DFT results

Calculations on Ga6P2BiSb3 (P3m1) with DFT-r2SCAN yield an average volume per atom of 26.4 Å³ per atom. With PET-OMat-S (machine-learned potential), we obtain for GdMnSi (P4/nmm) (+0.5% biaxial strain parallel to (100)) an average volume per atom of 18.7 Å³ per atom. With MACE-MPA-0 (machine-learned potential), we obtain for Cd5HgS5Te (P3m1) a VRH shear modulus G of 13.75 GPa, an E_VRH of 37.42 GPa, a stiffness matrix element C11 of 62.32 GPa, a stiffness matrix element C12 of 37.11 GPa, a stiffness matrix element C13 of 31.88 GPa and a stiffness matrix element C33 of 77.18 GPa. Calculations on ordered Ag3Al0.5Ga1.5 (Cm) with DFT (LDA) yield a calculated E_gap of 0.00 eV.